Simulation summary

Crystal & Symmetry & System & Functional & Remark & Result \\
\hline
dried amorphous SiO2 substrate with exposed, strained silicon sites and 1.4 × 10¹⁴ free OH groups per cm² & - & C atom (bonded to 2 H and 2 C; C-C 1.53 Å; one of 2 alike) of intact adsorbed HexSH, surface coverage 0.69 nm⁻² & r2SCAN on r2SCAN+rVV10 geometries & one small patch, and a learned potential made the glass; the surface is metastable, as it has a lower form & ground-state QTAIM charge of C 0.05 e; Bader charge on C in the core-hole state, including the charge of the hole -1.05 e; extra electrons in the adsorbate's Bader volumes with the core hole relative to the ground state (overestimate of charge transfer) 0.07; initial-state C 1s CLS range over like atoms (max − min) 0.51 eV \\
clean RuAl(110) & - & C atom (in C5CrO5; bonded to O and Cr; one of 2 alike) of reacted Cr(CO)6 (split into C5CrO5 (on Al and Ru) and CO (on Al and Ru)), surface coverage 1.00 nm⁻² & r2SCAN on r2SCAN+rVV10 geometries & other products may be lower & ground-state QTAIM charge of C 0.95 e; Bader charge on C in the core-hole state, including the charge of the hole 0.34 e; extra electrons in the adsorbate's Bader volumes with the core hole relative to the ground state (overestimate of charge transfer) 0.93; initial-state C 1s CLS range over like atoms (max − min) 0.07 eV \\
hydroxyl-terminated α-Al2O3(0001) at a bridging OH coverage of 15.3 nm⁻² & - & C atom (in C4H12NSi; bonded to 3 H and Si; one of 2 alike) of the adsorbed product of the step O-H* + SiMe2(NMe2)2 → O-SiMe2(NMe2)* + HNMe2, surface coverage 0.73 nm⁻² & r2SCAN on r2SCAN+rVV10 geometries & the product may have lower forms & ground-state QTAIM charge of C -0.73 e; Bader charge on C in the core-hole state, including the charge of the hole -1.40 e; extra electrons in the adsorbate's Bader volumes with the core hole relative to the ground state (overestimate of charge transfer) 0.11 \\
clean (-111)-oriented monoclinic ZrO2 surface & - & C atom (bonded to 3 H and C) of intact adsorbed acetic acid, surface coverage 0.75 nm⁻² & r2SCAN on r2SCAN+rVV10 geometries & at best metastable, as a reacted form is lower & ground-state QTAIM charge of C -0.05 e; Bader charge on C in the core-hole state, including the charge of the hole -1.12 e; extra electrons in the adsorbate's Bader volumes with the core hole relative to the ground state (overestimate of charge transfer) 0.22 \\
4H-SiC & #186 & C–C complex (C_{i}–C_{i}), 4H polytype, 0 charge state, C site with 4 Si neighbors at 1.88–1.90 Å & r2SCAN & - & q_Bader(C) averaged over 2 atoms 0.7 Å from the defect center -0.83 e; Bader effective charge of an individual C atom at a distance of 1.8 Å from the defect center -1.98 e; Bader effective charge of an individual Si atom at a distance of 1.8 Å from the defect center 2.78 e; Bader effective charge of an individual C atom at a distance of 2.0 Å from the defect center -1.95 e; Bader effective charge of an individual Si atom at a distance of 2.2 Å from the defect center 2.74 e; q_Bader(Si) averaged over 2 atoms 2.6 Å from the defect center 2.75 e \\
added carbon atom in amorphous Ti42Si8N50 & - & one structural model, energetically preferred site, distances to Si: 1.89, 1.91, 1.93, 1.94 Å & r2SCAN & a learned potential made the glass & net Bader charge of the carbon atom -2.64 e; C partial volume (approx.) -4.1 Å^3; largest displacement of any host atom (here Si) 1.45 angstrom \\
Ir(111), with a quarter layer of O in fcc hollows (2×2) & - & C atom (in C14H17Ru; bonded to 2 H and 2 C; one of 2 alike) of the adsorbed product of the step Ru(EtCp)2 → C14H17Ru* + H* (Ru(EtCp)2 dissociates at a C-H bond of an ethyl's CH3), coverage 0.98 per nm² & r2SCAN on r2SCAN+rVV10 geometries & the product may have lower forms & ground-state QTAIM charge of C 0.08 e; Bader charge on C in the core-hole state, including the charge of the hole -1.08 e; extra electrons in the adsorbate's Bader volumes with the core hole relative to the ground state (overestimate of charge transfer) 0.51; initial-state C 1s CLS range over like atoms (max − min) 0.19 eV \\
bare (110)-oriented molybdenum surface & - & C atom (in C5H13O2Si; bonded to 3 H and C) of reacted Si(nPr)(OMe)3 (split into C5H13O2Si (on Mo) and CH3O (on Mo)), surface coverage 0.65 nm⁻² & r2SCAN on r2SCAN+rVV10 geometries & other products may be lower & ground-state QTAIM charge of C -0.02 e; Bader charge on C in the core-hole state, including the charge of the hole -1.10 e; extra electrons in the adsorbate's Bader volumes with the core hole relative to the ground state (overestimate of charge transfer) 0.43 \\